DFT results

bare MnO(100) surface, reaction Mn* + 2 Hacac(g) → Mn vacancy holding 2 H + Mn(acac)2(g) at a top Mn atom (originally bonded to 5 O), 1.35 nm² slab cell / r²SCAN+rVV10 (remark: this method missed its lab check on which materials etch) / energy change of the overall reaction per etched atom: -0.25 eV
am-HfO₂ with 6.7 F per nm² of surface, reaction Hf* + 4 F* + 3 Zn(C2H5)2(g) → Hf vacancy + HfF(C2H5)3(g) + 3 ZnF(C2H5)(g) at a top Hf atom (originally bonded to 5 F and 1 O), 1.19 nm² slab cell / r²SCAN+rVV10 (remark: this method missed its lab check on which materials etch; one patch of a glass that a learned potential made; the surface is metastable, as it has a lower form) / energy change of the overall reaction per etched atom: 7.83 eV
bulk Ru (P63/mmc), etch reaction Ru(s) + 2 CO(g) → Ru(CO)2(g) / r²SCAN+rVV10 / energy change of the overall reaction per etched atom: 2.22 eV
bulk ZrF4 (C2/c), etch reaction ZrF4(s) + Hhfac(g) → ZrF3(hfac)(g) + HF(g) / ωB97M-V//r²SCAN+rVV10 (remark: only r2SCAN+rVV10 has a lab check's verdict) / energy change of the overall reaction per etched atom: 2.50 eV